First-principles data

According to DFT-PBE, PdAu3 in No. 221 (using the NiAu3 cell parameters) has a N(E) within ~0.2 eV of EF of 0.340 states/eV per atom.